Q: What does DFT-r2SCAN give for a (112̄0)-oriented surface of Y₂Zn₁₅Ga₂ [R3̄m]?
A: The E_surf is 1.1 J/m2.